Within r2SCAN+rVV10 shifted to the HSE06 gap, Ba3Al2Bi4 [C2/c] is found to have a calculated excess of the optical onset over the energy gap of 0.41 eV, a photon energy at which the direct absorption coefficient reaches 10 μm⁻¹ of 1.38 eV, a linear absorption coefficient (direct transitions, 589 nm) of 30 per μm and a theoretical maximum power conversion efficiency of a 0.5 μm thick solar cell from direct absorption of 20.1 %.
Within r2SCAN+U, SrVF6 [P-1] is found to have an electron DOS mass mde of 4.1 m_0, a Nc at 300 K of 2e+20 per cm³, an energy separation to the next conduction band of the same spin of 0.09 eV, an energy separation to the opposite-spin conduction band minimum of 0.76 eV, a hole effective mass of 37 m_0 and a hole density-of-states effective mass of 19 m_0.
ThPuTe6 [Amm2] was studied in r2SCAN+rVV10, where its Fermi-level density of states g(EF) in the presence of SOC equals 0.34 per eV per atom.
Within r²SCAN, LaAuOSe [P4bm] is found to have a bandgap pressure coefficient αP of 31.7 meV/GPa, a calculated ∂Eg/∂(ln V) of -2.37 eV, a calculated slope of the minimum direct gap vs. ln(V/V0) of -2.37 eV and an inverse volume compressibility of 74.9 GPa.